Calculated properties

BaSrH2Se in Cmcm by DFT (r2SCAN) -> average atomic basin volume of barium from Bader analysis 28.7 Å^3, average atomic basin volume of strontium from Bader analysis 19.3 Å^3, average atomic basin volume of hydrogen from Bader analysis 14.8 Å^3, average atomic basin volume of selenium from Bader analysis 41.5 Å^3
CaLaCuSi3 in Fmmm, No. 69 by DFT (r2SCAN) -> enthalpy of formation -0.66 eV/atom
DyZn5 in P6/mmm by DFT (r2SCAN) -> bare intraband plasma frequency ħω_p 5.33 eV, smallest eigenvalue of the unscreened plasma frequency tensor 5.07 eV, energy of the lowest plasmon mode 11.87 eV, αs (opaque sample) 41 %, daylight transmission at 10 nm thickness 19 %, width of the hyperbolic frequency range 0.00 eV
Ti2Pt9Cu in P4/mmm by DFT (r2SCAN) (remark: metallic, and in good metals electrons carry most of the heat) -> Pugh's ratio B/G 2.56, compressional wave velocity 4.62 km/s, sound velocity vT (shear mode) 2.34 km/s, average sound speed v_avg 2.63 km/s, Debye temperature 318 K, κ_min 0.86 W/m·K